Simulation summary

According to DFT-r2SCAN, InGaPAs in P3m1 (-2.4% (0001) biaxial strain) has a V/N of 23.3 Å³ per atom. At the DFT (LDA) level, GaAl2P3 (gallium aluminum phosphide) in Cc shows a theoretical smallest direct gap of 1.850 eV. According to BLYP, Ti2NbVN4 (titanium niobium vanadium nitride) in R3m (under biaxial strain of +3% in the (10-10) plane, other dimensions fixed) has a theoretical band gap of 0.00 eV. At the DFT-PBE level, HfTaNb2N4 (hafnium tantalum niobium nitride) in P4/mmm shows a DOS near E_F (about ±0.2 eV) of 0.432 states/eV per atom. At the DFT-PBE level, Ge4Te3Se in R3m (remark: doubtful: it includes the strain energy of another functional's geometry) shows a formation energy from the elements of -0.11 eV atom⁻¹. At the DFT-PBE level, PbSiC2 in I-42d (using the SnSiC2 cell parameters) shows an elastic stiffness constant C33 of 291.1 GPa, an elastic stiffness constant C44 of 159.1 GPa, a polycrystalline Poisson's ratio ν (Hill average) of 0.246, a polycrystalline longitudinal elastic wave velocity v_l of 6.489 km/s, a transverse wave speed c_T in a polycrystalline solid of 3.767 km/s and a Θ_D (elastic) of 527.8 K. According to DFT (LDA), MoReS4 in P-6m2 (at 2 GPa) has a DOS near E_F (about ±0.2 eV) of 0.508 states/eV per atom. At the DFT-PBE level, Sr2ZrTiO6 (strontium zirconium titanium oxide) in P4/mmm (pressure: 3 GPa) shows a unit-cell edge length a of 5.691 Å, a cell length c of 4.060 Å, a D_calc of 5.181 g/cc, a mean distance to the closest neighbouring atom of 2.153 Å, a min. O–1NN distance of 1.949 Å and a first-shell O bond distance (max.) of 2.075 Å.